Calculated properties

According to rev-vdW-DF2, HCHO on CO-precovered Rh(111) (9.9 CO/nm²) (1.01 nm² cell) has a smallest bond length between O of the adsorbate and Rh of the surface of 2.12 Å, a C–H bond distance in the adsorbate of 1.10 Å and a C–O bond distance in the adsorbate of 1.23 Å.